DFT results

a freestanding (010)-oriented monoclinic HfO2 (P21/c) thin film with a thickness of 6 cation layers (with 1 × (3 O replaced by 2 N) on each face per 26 Å² cell) was studied in LDA on r²SCAN+rVV10 geometries (remark: not checked against measurements), where its γ_surf (mean of both faces, relative to the crystal and free NH3 and H2O at 0 K) equals 5.41 J/m^2, its excess energy over the bulk monoclinic (P21/c) polymorph and free NH3 and H2O molecules at 0 K equals 1481.6 meV per cation, its oxygen-to-nitrogen exchange reaction energy of the bare film with NH3, evolving H2O, per 3 O replaced by 2 N (negative when favoured) equals 6.040 eV and its absolute difference in E_vac between the top and bottom surfaces equals 0.00 eV. Within r²SCAN+rVV10, a Pca2_1 ZrO2 (111) slab in vacuum (3 cation layers) (polar axis c, with 1 × (F⁻ added on the positive face and O replaced by F on the negative face) per 46 Å² cell) (remark: not checked against measurements) is found to have a γ_surf (mean of both faces, relative to the crystal and free HF and H2O at 0 K) of 1.00 J/m^2, an excess energy over the bulk monoclinic (P21/c) polymorph and free HF and H2O molecules at 0 K of 510.0 meV per cation, an E_rel of the parent crystal (reference: bulk monoclinic P21/c) of 34.8 meV per cation, an E(modified film + released H2O) − E(bare film + consumed HF), per pair of charges added to the faces of -2.987 eV, a vacuum-level shift on going from the negatively to the positively polarised face of 0.32 eV and a change in ionization potential relative to the bare film (from the bulk VBM, averaged over both surfaces) of 0.12 eV. a free-standing (110) film of 4 cation layers cut from tetragonal (P42/nmc) Hf0.5Zr0.5O2 (indexed on a 3.6 × 3.6 × 5.2 Å cell, Hf and Zr in alternate planes, with 2 H2O taken up on each face per 26 Å² cell) was studied in HSE06 on r²SCAN+rVV10 geometries (remark: the same calculation in r2SCAN+rVV10 missed its lab check), where its γ_surf (mean of both faces, relative to the crystal and free H2O at 0 K) equals -0.13 J/m^2.